With DFT (PBEsol), we obtain for monoclinic BiAg$_5$Ba$_2$Se$_5$S (space group Cm) an incompressibility of 54 GPa. Calculations on rhombohedral AlZnPSe (space group R3m) with DFT (PBEsol) (remark: without LO-TO splitting) yield a highest optical phonon frequency at Γ of 436 cm^-1. Calculations on tetragonal AuNiTi$_2$ (space group P4mm) (under biaxial strain of -2.4% in the (100) plane) with SCAN yield a density of states N(E) averaged over approximately E$_F$ ± 0.2 eV of 0.790 states/eV per atom and a mean magnitude of the group velocity on the Fermi surface of 2.830 10⁵ m/s. Calculations on rhombohedral AlCu$_2$Ca (space group R$\bar{3}$m) with DFT (PBEsol) yield a θ$_D$ from elastic constants of 353.7 K. Calculations on Cr2MoVN4 (space group P3m1) with HSEsol+SOC yield a calculated energy gap of 0.00 eV. Calculations on monoclinic SnHf$_2$S$_4$TeSe (space group Cm) with r2SCAN+D3(BJ) yield an atomic volume of 25.6 Å3/atom. Calculations on orthorhombic Al$_3$Li$_4$ (space group Immm) with r2SCAN meta-GGA (remark: without LO-TO splitting) yield a highest optical phonon frequency at Γ of 392 cm^-1. Calculations on cubic BiAuCaSr (space group F$\bar{4}$3m) with DFT-LDA yield an incompressibility of 49 GPa. Calculations on monoclinic BiSbSTe$_2$ (space group C2/m) with r2SCAN+D3(BJ) yield a cell length a of 20.43 Å, a lattice parameter b of 4.225 Å, a lattice parameter c of 7.270 Å, a density of 6.580 g/cm3, an average nearest-neighbor distance of 2.828 Å and a β (conventional cell) of 96.05 °. Calculations on monoclinic ordered SrZn$_2$Al$_{0.5}$In$_{0.5}$Si (space group C2) with r2SCAN meta-GGA yield a cell length a of 6.065 Å, a lattice parameter b of 11.10 Å, a lattice parameter c of 6.051 Å, a density of 5.174 g/cm3, an average nearest-neighbor distance of 2.681 Å and a β (conventional cell) of 90.74 °. Calculations on tetragonal RuW$_2$Ta$_3$ (space group P4/mmm) with SevenNet-l3i5 (machine-learned potential) yield a Voigt–Reuss–Hill shear modulus of 46.75 GPa, a VRH-averaged elastic modulus E of 131.6 GPa, a c$_{11}$ of 279.4 GPa, a c$_{12}$ of 218.2 GPa, a c$_{13}$ of 212.7 GPa and a c$_{33}$ of 278.3 GPa. With r2SCAN meta-GGA, we obtain for orthorhombic RuSbAs (space group Pmn2$_1$) an atomic volume of 19.1 Å3/atom.